First-principles data

| Formula | Space group | Theory | Result |
|---|---|---|---|
| monoclinic Tl2Cu(SeO3)2 | C2/m | r2SCAN+rVV10 | E_above_hull 33 meV atom⁻¹; cohesive energy E_c 3.70 eV/atom; calculated density 6.43 g/cm3; E_form (SOC) -0.823 eV/atom |
| monoclinic BaN | C2/m | r2SCAN+rVV10 | magnetic moment per atom 0.15 Bohr magnetons per atom |
| TlHg2UI6 | R-3 | r2SCAN+U | magnetic moment per atom 0.00 Bohr magnetons per atom |
| monoclinic Y6C2O2N | C2/m | r2SCAN | formation energy -1.78 eV/atom |
| LaTiOSe2 | C2/m | HSE06 | highest Ti on-site moment magnitude within atom-centered spheres 0.80 μB |
| LaCo2In9 | P6/mmm | r2SCAN | volume 22.7 A^3/atom |
| rhombohedral Rb3Ce3ZrS8 | R-3m | r2SCAN+rVV10 | electron DOS effective mass 0.69 m_0; N_c at 300 K 1.4e+19 cm⁻³; splitting between the lowest CB and the next like-spin CB 0.25 eV; energy separation to the opposite-spin conduction band minimum 0.03 eV; density of states effective mass of holes 17 m_0; effective density of states in the valence band at 300 K 1.8e+21 cm⁻³ |
| tetragonal Sr4CuZnW2O12 | P4/m | HSE06 | calculated bandgap 2.97 eV |
| RaSiH6 | R-3m | r2SCAN | Si–H nearest-neighbor distance 1.60 angstrom; Ra–H nearest-neighbor distance 2.75 angstrom |
| BaLaMgTaO6 | F-43m | r2SCAN | E_above_hull 58 meV atom⁻¹; cohesive energy E_c 6.60 eV/atom; calculated density 7.35 g/cm3; E_form (SOC) -3.331 eV/atom |
| monoclinic Y2Cl3 | C2/m | r2SCAN with spin–orbit coupling | valence-band spin splitting Δ_v 0.00 meV; k-linear spin-splitting coefficient of the valence band 0.00 eV Å; conduction-band spin splitting Δ_c 0.00 meV; spin-splitting coefficient α_CB 0.00 eV Å |
| monoclinic Ca4MgRu | C2/c | r2SCAN | average Bader charge of Ca 1.10 e; average Bader charge of Mg -2.03 e; average Bader charge of Ru -2.39 e |
| orthorhombic BaAu3GaAl | Cmcm | r2SCAN | DOS at E_F 0.42 per eV per atom |
| tetragonal Fe6GaGe | P4/mmm | r2SCAN | absorption cross section per unit volume of a small sphere in water from 400 to 700 nm 16 μm²/μm³; absorption cross section per unit volume of a small sphere in water from 700 to 1350 nm 3.9 μm²/μm³ |
| cubic Fr2KScF6 | Fm-3m | r2SCAN with spin–orbit coupling | valence-band spin splitting Δ_v 0.00 meV; k-linear spin-splitting coefficient of the valence band 0.00 eV Å; conduction-band spin splitting Δ_c 0.00 meV; spin-splitting coefficient α_CB 0.00 eV Å |
| orthorhombic Nb5Co | Cmmm | r2SCAN | formation energy 0.00 eV/atom |